crystal  space group  case  functional  remark  result  observed
LaRu4Sb12  Im-3  -  r2SCAN  -  DOS within ~0.4 eV of EF 0.502 states/eV per atom  -
delta-tripotassium hexafluoroaluminate  -  Fm-3m starting geometry  G0W0+BSE  -  ground-state direct-exciton binding energy 1.740 eV; real part of the complex refractive index at 589 nm with excitonic effects 1.394  K3AlF6 (I41/a): refractive index 1.377 (at 589 nm)
lutetium oxide fluoride (LuOF)  R-3m  -  PBEsol  -  density 9.471 g/cm^3; average nearest-neighbor distance 2.266 Å; a-axis lattice constant 3.709 Å; lattice constant c 18.54 Å; ⟨d⟩ from the Lu site to its 8 NNs 2.296 Å  a = 3.718, c = 18.52 Å (rhombohedral, hexagonal axes)
BaSrO2  P4/mmm  -  PBEsol  -  GH 45.76 GPa; Young's modulus E in the Hill approximation 116.2 GPa; single-crystal elastic constant C11 143.0 GPa; single-crystal elastic constant C12 59.73 GPa; single-crystal elastic constant C13 49.27 GPa  -
Zr2FeAl3  P63/mmc  -  optB86b-vdW  not the ground state; doubtful  net magnetization 0.1 Bohr magnetons per atom  -
Cd3SnSSe3  Cm  -  TM  doubtful: it includes the strain energy of another functional's geometry  formation energy -0.5 eV/atom  -
NbSn3S5Se3  Cm  at 2 GPa  LAK  -  DOS within ~0.4 eV of EF 0.299 states/eV per atom  -
vacancy-ordered double perovskite K2SnI6  Fm-3m  -  HSE06  -  calculated Eg^dir 0.775 eV  -
Ba2MnZn2As2O2  I4/mmm  ferromagnetic (001) sheets with alternating magnetization  PBEsol  -  mean atomic volume 18 A^3/atom  -
Hf3TiN2  Amm2  +1% (001) biaxial strain  r2SCAN  -  a-axis lattice constant 3.225 Å; lattice constant b 7.589 Å; lattice constant c 7.230 Å; density 11.47 g/cm^3; average nearest-neighbor distance 2.167 Å; shortest Ti–neighbor distance in the first coordination shell 2.110 Å  -
SrCoMgGa2  P4/mmm  -  LDA  -  mean atomic volume 20 A^3/atom  -
Pt3Te2  Cmcm  -  PET-OMat-S (machine-learned potential)  without LO-TO splitting  highest Γ-point phonon frequency 175 cm^-1  -
TaFeGa5  P4/mmm  -  LDA  doubtful: the k-mesh, or the interpolation on it, may be too coarse  DOS within ~0.2 eV of EF 0.501 states/eV per atom  -
Cs2H2Te  C2/c  -  PBEsol  -  CBM effective mass 0.53 m_0  -
Ir4SiGe  Pmn21  +1.8% shear strain between [100] and [001]  PET-MAD-S 1.6 (machine-learned potential)  -  strain energy per atom 1.567 meV per atom; shearing stress 1.987 GPa  -
La2Mn3ZnSn4  P-4m2  -  r2SCAN  not the ground state  net magnetization 1.1 Bohr magnetons per atom  -